Computed values

With revPBE, we obtain for WMoRuB2 (tungsten molybdenum ruthenium boride) (space group Cmmm) a density of states within about 0.2 eV of the Fermi level of 0.738 states/eV per atom.